According to PBE, HfTiCoSi2 [I-4m2] has a mean density of states in a window of roughly ±0.2 eV centred on EF of 0.797 states/eV per atom, a spin polarization near EF of 36.33 % and a largest single-site spin moment (m_max) of 0.768 Bohr magnetons. At the PBE level, MnVC2 [Amm2, no. 38] shows a mean density of states in a window of roughly ±0.2 eV centred on EF of 0.673 states/eV per atom, a mean Fermi velocity ⟨vF⟩ of 2.928 10⁵ m/s, a spin polarization near EF of -25.29 % and a largest single-site spin moment (m_max) of 0.648 Bohr magnetons.